Relaxed structures from a DFT study of interstitial O near the interface of SiO2 on the polar faces of 4H-SiC

They can include metastable forms and reference structures, such as a clean host or a free molecule. Learned potentials proposed many of the starting structures, and made any amorphous part.

A periodic cell (C91H8O64Si120), relaxed in r2SCAN:
283
Lattice="11.0972 0 0 -0.4268 11.089 0 -0.8096 0.6209 25.9901" pbc="T T T"
C 4.018 4.649 0.537
C 4.926 1.641 0.645
C 3.18 7.643 0.619
C 7.955 1.035 0.733
C 0.963 5.245 0.654
C 9.243 6.016 0.667
C 6.175 6.858 0.693
C 8.289 9.053 0.712
C 10.858 0.117 0.757
C 1.885 2.377 0.753
C 10.001 3.026 0.755
C 7.02 3.889 0.757
C 0.2 8.31 0.783
C 5.309 9.822 0.783
C 2.323 10.569 0.755
Si 3.616 2.902 1.243
Si 2.786 5.921 1.236
Si 6.591 2.174 1.339
Si 8.746 4.295 1.339
Si 5.734 5.136 1.292
Si 7.87 7.346 1.326
Si 4.896 8.094 1.326
Si 1.912 8.84 1.338
Si 7.032 10.333 1.282
Si 1.461 0.662 1.375
Si 0.574 3.538 1.371
Si -0.209 6.648 1.434
Si 9.99 9.52 1.376
Si 4.036 11.05 1.358
Si 9.628 1.358 1.48
C 6.595 2.156 3.229
C 3.619 2.901 3.166
C 8.741 4.365 3.224
C 5.731 5.114 3.192
C 2.755 5.856 3.151
C 7.893 7.318 3.21
C 4.885 8.075 3.212
C 1.911 8.813 3.227
C 7.037 10.316 3.196
C 4.038 11.041 3.239
C 1.472 0.674 3.257
C 9.604 1.391 3.32
C 0.617 3.61 3.251
C -0.217 6.58 3.269
C 10.009 9.529 3.256
Si 5.312 3.39 3.841
Si 2.339 4.125 3.821
Si 7.445 5.594 3.839
Si 4.463 6.347 3.834
Si 6.599 8.575 3.829
Si 6.173 0.435 3.862
Si 3.187 1.181 3.858
Si 0.21 1.897 3.918
Si 8.302 2.638 3.874
Si 10.444 4.844 3.873
Si 1.502 7.088 3.859
Si 9.585 7.817 3.885
Si 3.614 9.313 3.864
Si 0.625 10.035 3.881
Si 8.73 10.758 3.897
C 5.315 3.384 5.741
C 2.343 4.129 5.731
C 7.447 5.599 5.733
C 4.459 6.347 5.732
C 1.494 7.079 5.748
C 6.596 8.566 5.729
C 6.173 0.421 5.753
C 3.186 1.176 5.76
C 0.203 1.9 5.791
C 8.3 2.638 5.758
C 10.445 4.855 5.755
C 9.588 7.811 5.765
C 3.612 9.307 5.758
C 0.626 10.034 5.774
C 8.728 10.759 5.776
Si 1.484 0.673 6.406
Si 9.581 1.401 6.385
Si 6.59 2.143 6.377
Si 3.615 2.896 6.388
Si 0.64 3.633 6.38
Si 8.731 4.365 6.368
Si 5.735 5.113 6.361
Si 2.765 5.847 6.384
Si -0.215 6.581 6.372
Si 7.868 7.328 6.362
Si 4.89 8.071 6.374
Si 1.911 8.804 6.394
Si 10.014 9.537 6.4
Si 7.019 10.281 6.395
Si 4.04 11.03 6.393
C 8.733 4.362 8.245
C 5.73 5.116 8.244
C -0.211 6.586 8.246
C 7.865 7.336 8.237
C 1.481 0.675 8.294
C 9.578 1.396 8.257
C 6.584 2.132 8.259
C 3.615 2.891 8.286
C 0.645 3.633 8.258
C 2.761 5.846 8.28
C 4.89 8.069 8.267
C 1.91 8.802 8.281
C 10.014 9.539 8.282
C 7.017 10.283 8.286
C 4.037 11.025 8.288
Si 6.996 3.862 8.842
Si 9.164 6.117 8.832
Si 7.876 0.922 8.92
Si 4.885 1.657 8.944
Si 1.911 2.406 8.929
Si 10.04 3.111 8.855
Si 4.036 4.613 8.922
Si 1.054 5.351 8.915
Si 6.167 6.835 8.894
Si 3.191 7.571 8.922
Si 0.2 8.305 8.907
Si 8.299 9.05 8.908
Si 5.311 9.789 8.927
Si 2.333 10.528 8.922
Si -0.663 11.271 8.913
C 10.051 3.099 10.716
C 6.986 3.852 10.693
C 9.162 6.122 10.68
C 7.879 0.926 10.83
C 1.908 2.413 10.834
C 4.039 4.613 10.828
C 1.052 5.346 10.824
C 6.167 6.833 10.79
C 3.193 7.571 10.827
C 0.194 8.299 10.796
C 8.296 9.048 10.801
C 5.31 9.788 10.83
C 2.327 10.528 10.808
C -0.668 11.278 10.804
C 4.881 1.655 10.872
Si 8.733 4.358 11.114
Si 1.472 0.679 11.419
Si 5.772 5.096 11.4
Si -0.257 6.564 11.408
Si 7.882 7.302 11.399
Si 1.897 8.803 11.43
Si 10.014 9.546 11.407
Si 9.587 1.429 11.463
Si 6.606 2.167 11.461
Si 3.601 2.905 11.51
Si 0.604 3.625 11.466
Si 2.765 5.847 11.465
Si 4.902 8.064 11.474
Si 7.021 10.282 11.451
Si 4.022 11.002 11.489
C 8.738 4.341 12.838
C 1.476 0.68 13.275
C 5.814 5.082 13.279
C -0.286 6.536 13.309
C 7.9 7.273 13.294
C 1.877 8.799 13.303
C 10.016 9.561 13.275
C 7.02 10.281 13.338
C 9.584 1.454 13.442
C 6.619 2.178 13.393
C 0.563 3.628 13.418
C 2.781 5.861 13.37
C 4.918 8.057 13.415
C 4.018 10.982 13.409
C 3.581 2.923 13.471
Si 7.635 5.44 13.813
Si 8.354 2.881 13.898
Si 10.194 4.795 13.867
Si 4.553 6.3 13.936
Si 1.419 7.076 13.91
Si 9.595 7.818 13.862
Si 0.617 10.048 13.899
Si 8.728 10.778 13.946
Si 6.167 0.428 13.977
Si 3.162 1.148 13.976
Si 0.226 1.876 14.007
Si 5.346 3.414 13.975
Si 6.661 8.528 13.977
Si 3.555 9.217 14.048
Si 2.244 4.198 14.057
C 8.717 4.41 15.163
H 1.257 7.151 15.356
O 9.537 7.948 15.491
O 0.668 10.215 15.545
O 6.05 0.425 15.591
O 2.956 1.026 15.607
O 5.509 3.624 15.604
O 4.788 6.163 15.564
O 6.987 8.564 15.608
O 8.732 10.518 15.577
O 0.433 1.663 15.666
O 1.981 4.484 15.671
O 3.323 8.941 15.663
Si 1.531 0.545 16.241
H 8.697 4.451 16.249
Si 8.484 9.007 16.151
Si 5.181 4.912 16.535
H 10.397 1.742 17.105
Si 2.391 5.13 17.114
O 2.438 6.747 17.102
Si 3.072 8.245 17.128
Si 6.214 0.738 17.156
O 7.434 1.784 17.312
O 3.871 4.56 17.411
O 6.271 5.282 17.658
O 8.753 8.949 17.715
O 4.871 1.435 17.753
O 4.533 8.18 17.8
O 1.219 11.5 17.841
O 9.996 1.487 17.947
O 6.081 10.396 17.872
O 2.077 9.102 18.073
O 1.497 4.58 18.342
Si 8.599 2.14 18.38
O 8.748 3.759 18.501
Si 5.58 9.058 18.65
O 8.955 6.465 18.692
Si 8.389 7.966 18.948
O 6.776 8.049 19.041
Si 1.469 10.319 18.958
Si 4.55 2.207 19.15
O 2.989 2.598 19.285
Si 5.886 5.031 19.26
O 5.486 3.473 19.396
Si 8.71 5.059 19.478
Si 1.878 3.697 19.667
H 4.834 5.923 19.733
O 0.059 10.012 19.671
O 8.141 1.441 19.767
O 4.86 9.553 19.995
O 7.238 5.196 20.118
O 0.524 2.974 20.185
O 2.506 10.661 20.177
O 4.966 1.16 20.301
O 9.049 8.567 20.275
O 9.806 4.846 20.64
Si 4.057 10.761 20.681
Si 10.08 9.671 20.833
O 2.419 4.645 20.897
Si 8.655 1.152 21.267
Si -0.518 3.575 21.289
O 9.227 10.964 21.309
O 9.52 2.448 21.718
O 1.024 6.688 21.759
O -0.256 9.012 22.098
O 7.336 0.936 22.203
Si 1.609 5.238 22.185
O 4.509 10.675 22.238
O 0.404 4.172 22.494
Si 0.135 7.597 22.773
O 7.311 6.342 22.952
Si 5.607 11.555 23.062
O 9.952 6.729 23.174
O 2.455 5.516 23.545
Si 8.592 6.026 23.748
O 5.2 1.62 23.802
O 8.678 4.392 24.043
O 1.129 7.94 24.029
O 9.774 2.045 24.315
O 4.043 3.719 24.252
O 3.939 8.209 24.259
O 2.396 10.128 24.341
O 8.697 10.408 24.335
O 6.144 10.728 24.332
O -0.003 11.231 24.335
O 2.606 1.589 24.367
O 5.001 5.991 24.367
O 6.653 8.329 24.367
Si 3.608 5.192 24.627
Si 4.057 2.218 24.742
Si 2.432 8.562 24.733
Si 5.317 7.514 24.794
Si 7.297 9.744 24.852
Si 1.496 11.321 24.898
Si 9.635 11.645 24.878
Si 8.771 3.128 25.007
O 7.44 2.112 25.332
O 8.664 6.753 25.308
O 0.002 5.856 25.375
H 0.991 3.017 25.648
H 6.223 4.494 25.651
H -0.64 8.867 25.679
H 4.471 10.454 25.681

A periodic cell (C91H8O64Si120), relaxed in r2SCAN:
283
Lattice="11.0972 0 0 -0.4268 11.089 0 -0.8096 0.6209 25.9901" pbc="T T T"
C 4.05 4.631 0.517
C 4.927 1.618 0.629
C 3.186 7.603 0.616
C 7.969 1.041 0.731
C 1.89 2.373 0.749
C 0.968 5.305 0.747
C 6.195 6.832 0.683
C 8.279 9.039 0.692
C 10.863 0.11 0.756
C 10.019 3.053 0.774
C 7.008 3.851 0.802
C 9.162 6.057 0.808
C 0.186 8.282 0.784
C 5.312 9.8 0.78
C 2.324 10.537 0.752
Si 3.63 2.89 1.228
Si 2.763 5.851 1.176
Si 5.74 5.12 1.29
Si 4.901 8.056 1.3
Si 1.911 8.798 1.327
Si 7.033 10.32 1.27
Si 4.038 11.024 1.35
Si 1.471 0.648 1.369
Si 6.584 2.149 1.352
Si 0.61 3.569 1.377
Si 8.717 4.287 1.379
Si -0.218 6.588 1.422
Si 7.842 7.339 1.357
Si 9.985 9.5 1.367
Si 9.639 1.359 1.486
C 2.746 5.836 3.127
C 6.59 2.134 3.239
C 3.621 2.889 3.159
C 5.725 5.103 3.195
C 7.878 7.319 3.234
C 4.884 8.059 3.201
C 1.905 8.792 3.22
C 7.035 10.307 3.191
C 4.036 11.025 3.233
C 1.473 0.661 3.251
C 9.605 1.384 3.322
C 0.62 3.604 3.253
C 8.732 4.349 3.251
C -0.241 6.568 3.271
C 10.002 9.517 3.25
Si 5.309 3.378 3.84
Si 2.343 4.118 3.818
Si 7.433 5.59 3.849
Si 4.449 6.335 3.82
Si 1.492 7.065 3.842
Si 6.588 8.566 3.833
Si 6.169 0.417 3.863
Si 3.188 1.169 3.851
Si 0.213 1.888 3.913
Si 8.295 2.623 3.884
Si 10.44 4.836 3.883
Si 9.577 7.806 3.888
Si 3.61 9.293 3.851
Si 0.623 10.019 3.871
Si 8.727 10.746 3.893
C 5.312 3.375 5.742
C 2.343 4.119 5.731
C 7.442 5.591 5.742
C 4.452 6.338 5.726
C 1.487 7.066 5.739
C 6.589 8.56 5.734
C 6.169 0.409 5.755
C 3.185 1.166 5.756
C 0.201 1.893 5.789
C 8.297 2.627 5.766
C 10.442 4.845 5.762
C 9.584 7.804 5.769
C 3.607 9.296 5.751
C 0.622 10.024 5.768
C 8.725 10.751 5.775
Si 1.482 0.664 6.4
Si 9.579 1.391 6.384
Si 6.584 2.132 6.377
Si 3.613 2.887 6.385
Si 0.639 3.624 6.379
Si 8.726 4.357 6.371
Si 5.728 5.106 6.359
Si 2.761 5.839 6.379
Si -0.219 6.574 6.371
Si 7.863 7.324 6.363
Si 4.883 8.062 6.37
Si 1.907 8.793 6.384
Si 10.011 9.529 6.398
Si 7.015 10.273 6.396
Si 4.036 11.018 6.389
C 8.73 4.356 8.249
C 5.726 5.11 8.245
C -0.214 6.58 8.248
C 7.862 7.331 8.24
C 1.479 0.668 8.291
C 9.577 1.39 8.258
C 6.581 2.125 8.261
C 3.613 2.884 8.286
C 0.643 3.627 8.258
C 2.757 5.84 8.279
C 4.886 8.062 8.267
C 1.906 8.795 8.277
C 10.011 9.534 8.283
C 7.015 10.278 8.288
C 4.034 11.018 8.287
Si 6.992 3.857 8.842
Si 9.161 6.113 8.832
Si 7.874 0.917 8.919
Si 4.882 1.65 8.941
Si 1.909 2.4 8.926
Si 10.038 3.106 8.854
Si 4.033 4.608 8.919
Si 1.052 5.346 8.914
Si 6.163 6.83 8.892
Si 3.188 7.565 8.919
Si 0.198 8.3 8.905
Si 8.296 9.045 8.908
Si 5.308 9.783 8.925
Si 2.331 10.521 8.918
Si -0.664 11.265 8.911
C 10.05 3.096 10.716
C 6.984 3.849 10.694
C 9.161 6.12 10.682
C 7.877 0.923 10.831
C 1.906 2.41 10.834
C 4.036 4.611 10.828
C 1.05 5.344 10.825
C 6.165 6.831 10.791
C 3.191 7.569 10.827
C 0.193 8.296 10.797
C 8.295 9.046 10.804
C 5.309 9.785 10.83
C 2.326 10.524 10.808
C -0.669 11.275 10.804
C 4.879 1.651 10.872
Si 8.731 4.356 11.113
Si 1.471 0.676 11.417
Si 5.77 5.094 11.398
Si -0.259 6.563 11.408
Si 7.881 7.301 11.399
Si 1.896 8.8 11.429
Si 10.013 9.544 11.407
Si 7.019 10.281 11.45
Si 9.586 1.427 11.46
Si 6.604 2.164 11.459
Si 3.6 2.903 11.506
Si 0.603 3.623 11.464
Si 2.763 5.845 11.463
Si 4.9 8.061 11.472
Si 4.021 10.998 11.486
C 8.737 4.341 12.837
C 1.476 0.679 13.275
C 5.813 5.083 13.28
C -0.287 6.537 13.312
C 7.899 7.274 13.298
C 1.877 8.799 13.306
C 10.015 9.562 13.278
C 7.018 10.283 13.339
C 9.583 1.456 13.44
C 6.618 2.178 13.395
C 0.563 3.629 13.42
C 2.781 5.861 13.37
C 4.917 8.057 13.417
C 4.018 10.982 13.408
C 3.581 2.924 13.471
Si 7.634 5.441 13.812
Si 8.354 2.881 13.896
Si 10.193 4.796 13.866
Si 4.551 6.301 13.935
Si 1.419 7.075 13.911
Si 9.594 7.819 13.865
Si 0.617 10.049 13.901
Si 8.727 10.782 13.941
Si 6.165 0.43 13.978
Si 3.163 1.15 13.971
Si 0.225 1.877 14.003
Si 5.346 3.415 13.974
Si 6.66 8.53 13.978
Si 3.555 9.219 14.046
Si 2.244 4.199 14.056
C 8.717 4.41 15.163
H 1.261 7.149 15.358
O 9.534 7.956 15.497
O 0.672 10.22 15.549
O 6.044 0.433 15.595
O 2.961 1.032 15.604
O 5.508 3.628 15.607
O 4.784 6.167 15.566
O 6.985 8.574 15.613
O 8.732 10.53 15.575
O 0.432 1.667 15.666
O 1.988 4.49 15.674
O 3.33 8.946 15.666
Si 8.483 9.021 16.147
Si 1.535 0.554 16.236
H 8.696 4.452 16.248
Si 5.179 4.917 16.533
H 10.394 1.768 17.089
Si 2.395 5.14 17.112
O 2.446 6.757 17.114
Si 3.082 8.255 17.13
Si 6.206 0.762 17.155
O 7.435 1.799 17.306
O 3.874 4.567 17.421
O 6.266 5.294 17.662
O 8.75 8.984 17.715
O 1.662 0.433 17.837
O 4.872 1.476 17.755
O 4.54 8.195 17.813
O 10.004 1.551 17.948
O 6.064 10.427 17.89
O 2.091 9.119 18.079
O 1.495 4.592 18.342
Si 8.592 2.174 18.372
O 8.707 3.796 18.502
O 8.941 6.502 18.69
Si 5.573 9.086 18.666
Si 8.391 8.008 18.949
Si 1.487 10.343 18.953
O 6.78 8.09 19.068
Si 4.55 2.23 19.159
O 2.988 2.618 19.308
Si 5.871 5.056 19.259
O 5.484 3.499 19.423
Si 8.687 5.097 19.47
O 0.065 10.044 19.649
Si 1.873 3.718 19.671
H 4.818 5.95 19.728
O 8.144 1.478 19.765
O 4.855 9.567 20.018
O 7.219 5.254 20.134
O 0.516 3.01 20.206
O 2.51 10.682 20.186
O 4.973 1.176 20.3
O 9.065 8.596 20.282
O 9.784 4.886 20.63
Si 4.061 10.784 20.702
Si 10.091 9.722 20.814
O 2.407 4.675 20.898
Si 8.652 1.188 21.265
Si -0.541 3.62 21.287
O 9.239 11.011 21.291
O 9.501 2.496 21.728
O 1.001 6.729 21.721
O -0.222 9.085 22.084
O 7.34 0.961 22.199
Si 1.603 5.286 22.173
O 4.52 10.712 22.258
O 0.36 4.257 22.497
Si 0.219 7.699 22.755
Si 5.61 11.609 23.079
O 9.954 6.883 23.215
O 2.41 5.576 23.54
O 5.213 1.717 23.759
O 1.202 7.945 24.016
O 8.914 4.436 24.062
O 3.855 3.689 24.206
O 4.968 5.918 24.216
O 6.65 8.457 24.171
O 2.618 1.51 24.346
O 9.825 2.045 24.324
O 4.059 8.124 24.334
O 2.463 10.079 24.348
O 8.692 10.439 24.316
O 0.015 11.17 24.34
Si 9.601 5.863 24.391
O 6.151 10.851 24.388
Si 3.575 5.19 24.605
Si 4.031 2.209 24.726
Si 2.555 8.511 24.744
O 7.064 6.174 24.764
Si 5.555 7.358 24.774
Si 7.278 9.789 24.824
Si 1.523 11.249 24.898
Si 9.664 11.629 24.883
Si 8.828 3.112 25.04
O 7.469 2.154 25.321
O -0.166 5.811 25.307
O 8.37 6.733 25.301
H 1.008 2.996 25.643
H 6.224 4.454 25.7
H -0.64 8.869 25.678
H 4.477 10.43 25.678

A periodic cell (C91H8O64Si120, charge +2), relaxed in r2SCAN:
283
Lattice="11.0972 0 0 -0.4268 11.089 0 -0.8096 0.6209 25.9901" pbc="T T T"
C 4.029 4.639 0.523
C 4.926 1.635 0.637
C 0.927 5.257 0.598
C 3.175 7.636 0.615
C 10.86 0.114 0.746
C 7.955 1.031 0.726
C 1.893 2.377 0.738
C 9.235 5.998 0.655
C 6.176 6.855 0.687
C 8.288 9.046 0.701
C 2.324 10.564 0.743
C 10.001 3.022 0.75
C 7.02 3.879 0.751
C 0.199 8.307 0.774
C 5.306 9.818 0.773
Si 3.627 2.893 1.239
Si 2.858 5.917 1.245
Si 6.587 2.166 1.336
Si 8.737 4.281 1.345
Si 5.746 5.132 1.29
Si 7.855 7.359 1.336
Si 4.901 8.095 1.326
Si 1.911 8.84 1.338
Si 7.028 10.329 1.273
Si 1.462 0.651 1.369
Si 0.57 3.491 1.376
Si -0.251 6.671 1.444
Si 9.982 9.522 1.372
Si 4.035 11.047 1.352
Si 9.625 1.342 1.479
C 2.75 5.854 3.138
C 1.472 0.676 3.248
C 6.595 2.153 3.224
C 3.62 2.899 3.159
C 0.619 3.622 3.235
C 8.738 4.363 3.222
C 5.73 5.112 3.187
C 7.89 7.317 3.211
C 4.883 8.073 3.208
C 1.908 8.814 3.222
C 10.007 9.529 3.25
C 7.036 10.315 3.188
C 4.037 11.039 3.233
C 9.604 1.392 3.315
C -0.224 6.579 3.264
Si 5.312 3.386 3.84
Si 2.345 4.121 3.82
Si 7.442 5.593 3.842
Si 4.47 6.349 3.834
Si 6.596 8.578 3.831
Si 6.171 0.433 3.86
Si 3.188 1.179 3.856
Si 0.207 1.891 3.913
Si 8.297 2.635 3.875
Si 10.436 4.846 3.875
Si 1.5 7.094 3.855
Si 9.578 7.824 3.89
Si 3.613 9.315 3.863
Si 0.623 10.037 3.879
Si 8.726 10.757 3.896
C 6.173 0.42 5.749
C 5.315 3.383 5.737
C 2.343 4.129 5.724
C 7.446 5.599 5.732
C 4.457 6.346 5.727
C 1.492 7.079 5.74
C 6.595 8.567 5.727
C 3.187 1.175 5.755
C 0.203 1.905 5.783
C 8.299 2.638 5.756
C 10.444 4.855 5.751
C 9.587 7.812 5.763
C 3.611 9.307 5.754
C 0.625 10.036 5.769
C 8.728 10.76 5.773
Si 1.487 0.674 6.403
Si 9.58 1.402 6.384
Si 6.589 2.141 6.377
Si 3.616 2.895 6.386
Si 0.64 3.634 6.379
Si 8.73 4.364 6.368
Si 5.735 5.111 6.36
Si 2.764 5.847 6.382
Si -0.215 6.582 6.371
Si 7.867 7.329 6.362
Si 4.889 8.072 6.373
Si 1.911 8.805 6.391
Si 10.015 9.539 6.4
Si 7.019 10.282 6.395
Si 4.041 11.03 6.392
C 8.733 4.363 8.243
C 5.729 5.117 8.241
C -0.211 6.587 8.243
C 7.864 7.337 8.235
C 1.479 0.678 8.289
C 9.578 1.398 8.256
C 6.583 2.132 8.258
C 3.614 2.892 8.283
C 0.644 3.635 8.256
C 2.76 5.848 8.276
C 4.889 8.07 8.264
C 1.909 8.802 8.277
C 10.013 9.541 8.28
C 7.016 10.284 8.285
C 4.036 11.027 8.285
Si 6.995 3.861 8.842
Si 9.165 6.118 8.832
Si 7.877 0.922 8.922
Si 4.886 1.657 8.945
Si 1.912 2.406 8.93
Si 10.04 3.112 8.858
Si 4.036 4.613 8.923
Si 1.056 5.351 8.917
Si 6.167 6.836 8.894
Si 3.192 7.571 8.922
Si 0.201 8.305 8.907
Si 8.299 9.05 8.909
Si 5.312 9.789 8.928
Si 2.335 10.528 8.921
Si -0.661 11.271 8.914
C 10.052 3.099 10.719
C 6.983 3.854 10.691
C 9.161 6.126 10.678
C 7.878 0.928 10.83
C 1.907 2.417 10.833
C 4.037 4.616 10.827
C 1.051 5.349 10.823
C 6.165 6.836 10.788
C 3.193 7.574 10.825
C 0.193 8.301 10.794
C 8.295 9.05 10.801
C 5.309 9.79 10.829
C 2.326 10.53 10.805
C -0.669 11.282 10.803
C 4.879 1.657 10.871
Si 8.725 4.366 11.117
Si 1.469 0.685 11.424
Si 5.767 5.102 11.404
Si -0.261 6.569 11.414
Si 7.878 7.308 11.405
Si 1.893 8.808 11.435
Si 10.01 9.551 11.413
Si 9.583 1.433 11.474
Si 6.603 2.171 11.468
Si 3.598 2.91 11.517
Si 0.601 3.631 11.476
Si 2.761 5.853 11.472
Si 4.899 8.069 11.481
Si 7.018 10.287 11.457
Si 4.019 11.006 11.495
C 8.745 4.335 12.839
C 1.478 0.681 13.275
C 5.819 5.081 13.278
C -0.285 6.537 13.311
C 7.903 7.271 13.294
C 1.878 8.8 13.304
C 10.017 9.561 13.277
C 7.021 10.281 13.339
C 9.585 1.454 13.444
C 6.62 2.178 13.395
C 0.566 3.629 13.419
C 2.784 5.863 13.371
C 4.921 8.057 13.415
C 4.019 10.982 13.409
C 3.583 2.925 13.472
Si 7.634 5.442 13.823
Si 8.352 2.884 13.91
Si 10.193 4.799 13.877
Si 4.553 6.303 13.946
Si 1.418 7.08 13.921
Si 9.594 7.821 13.872
Si 0.616 10.052 13.909
Si 6.165 0.431 13.989
Si 3.162 1.153 13.985
Si 0.226 1.879 14.019
Si 5.346 3.417 13.985
Si 6.661 8.531 13.989
Si 8.727 10.78 13.958
Si 2.242 4.204 14.07
Si 3.554 9.22 14.059
C 8.713 4.416 15.167
H 1.254 7.155 15.366
O 9.537 7.952 15.497
O 0.668 10.221 15.549
O 6.047 0.428 15.596
O 2.958 1.028 15.61
O 5.514 3.628 15.607
O 4.796 6.163 15.565
O 6.99 8.565 15.613
O 8.733 10.52 15.582
O 0.438 1.669 15.669
O 1.974 4.49 15.675
O 3.323 8.939 15.665
Si 8.486 9.01 16.166
Si 1.533 0.55 16.253
H 8.691 4.458 16.253
Si 5.182 4.914 16.546
H 10.414 1.763 17.135
Si 2.389 5.134 17.123
O 2.439 6.749 17.1
Si 3.077 8.245 17.138
Si 6.219 0.738 17.167
O 7.441 1.785 17.308
O 3.868 4.559 17.41
O 6.273 5.285 17.663
O 8.759 8.954 17.726
O 4.876 1.433 17.764
O 4.54 8.18 17.799
O 1.221 11.507 17.848
O 6.091 10.392 17.87
O 9.999 1.485 17.962
O 2.081 9.108 18.074
O 1.494 4.58 18.347
Si 8.6 2.144 18.383
O 8.755 3.763 18.499
O 8.963 6.47 18.695
Si 5.586 9.058 18.653
Si 8.393 7.968 18.959
Si 1.471 10.322 18.962
O 6.781 8.05 19.051
Si 4.555 2.208 19.16
O 2.993 2.6 19.292
Si 5.89 5.032 19.268
O 5.491 3.475 19.402
Si 8.715 5.062 19.477
Si 1.879 3.695 19.669
H 4.837 5.925 19.741
O 0.059 10.013 19.668
O 8.133 1.449 19.77
O 4.861 9.555 19.995
O 7.245 5.199 20.122
O 0.527 2.973 20.196
O 2.503 10.661 20.184
O 4.965 1.162 20.315
O 9.053 8.565 20.292
O 9.807 4.852 20.647
Si 4.055 10.76 20.68
Si 10.081 9.683 20.829
O 2.416 4.65 20.9
Si 8.655 1.158 21.264
Si -0.52 3.577 21.289
O 9.23 10.973 21.312
O 9.514 2.457 21.727
O 1.016 6.694 21.77
O -0.247 9.035 22.105
O 7.343 0.933 22.214
Si 1.606 5.24 22.18
O 4.505 10.665 22.241
O 0.395 4.185 22.504
Si 0.137 7.62 22.765
O 7.328 6.276 22.905
Si 5.607 11.545 23.05
O 9.934 6.777 23.195
O 2.458 5.523 23.545
Si 8.612 6.023 23.747
O 5.211 1.608 23.81
O 8.689 4.405 24.065
O 1.107 7.922 24.059
O 4.055 3.714 24.245
O 9.775 2.042 24.311
O 3.933 8.192 24.258
O 6.666 8.304 24.341
O 2.394 10.116 24.332
O 8.699 10.394 24.33
O 6.138 10.71 24.329
O -0.002 11.223 24.327
O 2.607 1.587 24.363
O 5.026 5.985 24.356
Si 3.625 5.189 24.601
Si 4.061 2.211 24.729
Si 2.428 8.554 24.723
Si 5.318 7.514 24.785
Si 7.296 9.732 24.833
Si 1.498 11.316 24.88
Si 9.635 11.635 24.86
Si 8.766 3.11 25.001
O 7.437 2.108 25.328
O 8.609 6.749 25.306
O 0 5.821 25.359
H 0.999 3.009 25.633
H 6.223 4.485 25.645
H -0.643 8.863 25.67
H 4.469 10.449 25.67
